{"compound": "baddeleyite-type hafnium(IV) oxide", "system": "Ni interstitial (Ni(i)), charge -1, spin 1/2, about C1 symmetry, nucleus: Hf with 7 O at 2.04 to 2.29 Å, 4.24 Å from the atom with the most spin", "method": "hybrid DFT (HSE06)", "remark": "hardly checked against measurements for such a metal; this charge is never the stable one; the orbital term is left out, and may be large; the isotropic part lacks core polarization", "isotropic ¹⁷⁷Hf hyperfine coupling a [MHz]": 41.6, "axial ¹⁷⁷Hf hyperfine coupling b (A∥ = a + 2b) [MHz]": 1.07}
{"compound": "hafnium zirconate", "space_group": "No. 7", "system": "Ga substituting for Hf (Ga(Hf)), polar orthorhombic phase, Hf and Zr in alternate (001) planes, charge 0, spin 1/2, about C1 symmetry, nucleus: Hf with 7 O at 2.03 to 2.28 Å, 4.7 Å from the atom with the most spin", "method": "DD-PBE0 on HSE06 geometries", "remark": "a lower, rearranged state exists; the isotropic part lacks core polarization", "isotropic ¹⁷⁷Hf hyperfine coupling a [MHz]": 2.58, "axial ¹⁷⁷Hf hyperfine coupling b (A∥ = a + 2b) [MHz]": 0.92}